Computed values

crystal; space group; system; method; remark; result; observed
SrPd₄O₈; R3̄m; (0001) plane strained biaxially by +3%, remaining dimensions unchanged; r2SCAN; doubtful: the average over energy may be far from the value at the Fermi level itself, and can even change the other way; average DOS within approximately ±0.4 eV of the Fermi level 0.720 states/eV per atom; -
iron(II) telluride; Cmcm; fixed VTe cell; PBEsol; -; "average DOS within approximately ±0.4 eV of the Fermi level 1.528 states/eV per atom; maximum site-projected spin moment 2.457 μB"; unstrained FeTe (P4/nmm): ordered moment = 2.3 μB (for Fe, approximate)
Fe13Ga3; Amm2; at 10 GPa; SCAN; -; "average DOS within approximately ±0.4 eV of the Fermi level 0.530 states/eV per atom; spin polarization around the Fermi energy -30.41 %; maximum site-projected spin moment 2.619 μB"; -
Fe6Mg2SnPb3; Imm2; at 9 GPa; HSEsol; -; "average DOS within approximately ±0.4 eV of the Fermi level 0.395 states/eV per atom; spin polarization around the Fermi energy -42.38 %; maximum site-projected spin moment 2.778 μB"; -